First-principles data

CsNaMoCl₆ [P312], -1.2% biaxial strain parallel to (0001) by r2SCAN meta-GGA (remark: without LO-TO splitting) → maximum zone-center phonon frequency (no LO-TO splitting) 326 cm^-1